Crystal; Symmetry; Functional; Result
Fe₂Ni₉Ir; #123; r²SCAN; "Bader partial charge averaged over Fe sites 0.52 e; Bader partial charge averaged over Ni sites -0.05 e; Bader partial charge averaged over Ir sites -0.54 e"
Lu₂MnO₂Se₂; #115; r²SCAN; "Bader partial charge averaged over Lu sites 2.13 e; Bader partial charge averaged over Mn sites 1.08 e; Bader partial charge averaged over O sites -1.40 e; Bader partial charge averaged over Se sites -1.27 e"
C₆H₂ClLi₂N₉; #1; r2SCAN+rVV10; "Bader partial charge averaged over Li sites 0.90 e; Bader partial charge averaged over C sites 1.66 e; Bader partial charge averaged over N sites -1.31 e; Bader partial charge averaged over H sites 0.45 e; Bader partial charge averaged over Cl sites -0.87 e"
Zr5Ti; P-62m; r²SCAN; "Bader partial charge averaged over Zr sites -0.05 e; Bader partial charge averaged over Ti sites 0.29 e"
AgCuOsCl6; P-31c; r²SCAN; "Bader partial charge averaged over Ag sites 0.68 e; Bader partial charge averaged over Cu sites 0.87 e; Bader partial charge averaged over Os sites 1.38 e; Bader partial charge averaged over Cl sites -0.49 e"
La₂Ni₉Ga; #65; r²SCAN; "Bader partial charge averaged over La sites 1.43 e; Bader partial charge averaged over Ni sites -0.32 e; Bader partial charge averaged over Ga sites 0.05 e"
CHF2KO4S2; P21/c; r2SCAN+rVV10; "Bader partial charge averaged over K sites 0.91 e; Bader partial charge averaged over H sites 0.18 e; Bader partial charge averaged over C sites -0.53 e; Bader partial charge averaged over S sites 3.21 e; Bader partial charge averaged over O sites -1.38 e; Bader partial charge averaged over F sites -0.72 e"
ScFeSi; I4/mmm; r²SCAN; "Bader partial charge averaged over Sc sites 1.50 e; Bader partial charge averaged over Fe sites -0.05 e; Bader partial charge averaged over Si sites -1.44 e"